Calculated properties

Q: What does r²SCAN+rVV10 give for a tetragonal Ag₂GaAlTe₄(110) slab [I4̄, no. 82] (remark: perhaps lowered by a distortion)?
A: The surface energy γ is 0.59 J m-2.

Task: estimate the r²SCAN result for an orthorhombic Er₃Pt(031) slab [Pnma, no. 62].
Answer: surface energy γ 1.13 J m-2

Task: estimate the r²SCAN result for a trigonal Ba₂PdSn₆(101̄0) slab [P3̄m1, no. 164].
Answer: surface energy γ 0.37 J m-2

Task: estimate the r²SCAN+rVV10 result for a rhombohedral Rb₁₂Au₆O(101̄0) slab [R3̄, no. 148].
Answer: surface energy γ 0.19 J m-2

Q: What does r²SCAN give for a rhombohedral LuZn₃GaO₆(011̄2) slab [R3m, no. 160]?
A: The surface energy γ is 1.41 J m-2.

Task: estimate the r²SCAN result for the (211) surface of Fe2Be [I4/mcm].
Answer: surface energy γ 2.56 J m-2

Task: estimate the r²SCAN result for a rhombohedral V₃Mn₃Si₂(011̄1) slab [R32, no. 155].
Answer: surface energy γ 2.33 J m-2

Task: estimate the r²SCAN result for an orthorhombic tetraindium triselenide(010) slab [Pnnm, no. 58].
Answer: surface energy γ 0.21 J m-2

Q: What does r²SCAN give for a L12 niobium trialuminide(111) slab?
A: The surface energy γ is 0.86 J m-2.

Q: What does r²SCAN+rVV10 give for a cubic ordered In₀.₇₅Ga₀.₂₅Sb(221) slab [P4̄3m, no. 215]?
A: The surface energy γ is 0.47 J m-2.

Q: What does r²SCAN+rVV10 give for a rhombohedral SrAl₂Sb₂O₇(0001) slab [R32, no. 155]?
A: The surface energy γ is 0.88 J m-2.

Task: estimate the r²SCAN result for a rhombohedral CaBi₃O₆(112̄3) slab [R3̄, no. 148] (remark: perhaps lowered by a distortion).
Answer: surface energy γ 0.27 J m-2

Task: estimate the r²SCAN result for the (010) surface of ScAlN2 [Pmc21].
Answer: surface energy γ 1.84 J m-2

Q: What does r²SCAN give for an orthorhombic Zn₄MnSe₄S(010) slab [Imm2, no. 44]?
A: The surface energy γ is 0.41 J m-2.

Q: What does r²SCAN+rVV10 give for a tetragonal RbKTe(110) slab [P4/nmm, no. 129]?
A: The surface energy γ is 0.29 J m-2.

Q: What does r²SCAN give for a tetragonal LiMgGaF₆(103) slab [P4₂nm, no. 102]?
A: The surface energy γ is 0.85 J m-2.